According to r²SCAN, Ca3Al4O9 (Cmm2, No. 35) has a STH binding energy of 1.30 eV and a self-trapped hole (STH) level above Ev of 2.96 eV.

According to r²SCAN, Cs2Ge4O9 (P63/m, No. 176) has a STH binding energy of 0.75 eV and a self-trapped hole (STH) level above Ev of 2.22 eV.

According to r2SCAN+rVV10, CsGaSe2-mC16 has a STH binding energy of 0.17 eV and a self-trapped hole (STH) level above Ev of 0.94 eV.

According to r2SCAN+rVV10, Na2CaBr4 (I4/mmm, No. 139) has a STH binding energy of 0.54 eV, a self-trapped hole (STH) level above Ev of 1.83 eV and a hole polaron hopping barrier of 0.11 eV.

According to r2SCAN+rVV10, Na3ScBr6 (P21/c, No. 14) has a STH binding energy of 0.72 eV and a self-trapped hole (STH) level above Ev of 2.02 eV.

At the r²SCAN level, SrSiO3 (Pm-3m) shows a STH binding energy of 0.31 eV and a self-trapped hole (STH) level above Ev of 1.16 eV.

At the r²SCAN level, Al5V5O20·H2O (P1, No. 1) shows a STH binding energy of 1.12 eV, a self-trapped hole (STH) level above Ev of 2.19 eV and a depth of the self-trapped hole level on O of 2.19 eV.

At the r2SCAN+rVV10 level, brucite Mg(OH)2 shows a STH binding energy of 0.86 eV and a self-trapped hole (STH) level above Ev of 2.87 eV.

According to r²SCAN, Na2SiO3 (Cmc21) has a STH binding energy of 0.85 eV and a self-trapped hole (STH) level above Ev of 2.13 eV.

At the r²SCAN level, CaC2-III (C2/m, No. 12) shows a STH binding energy of 0.46 eV and a self-trapped hole (STH) level above Ev of 1.11 eV.

According to r²SCAN, KLa2AuO4 (P-3m1) has a STH binding energy of 0.66 eV and a self-trapped hole (STH) level above Ev of 1.45 eV.

According to r²SCAN, Na2Ca(O2)2 (I-42d, No. 122) has a STH binding energy of 1.19 eV and a self-trapped hole (STH) level above Ev of 2.61 eV.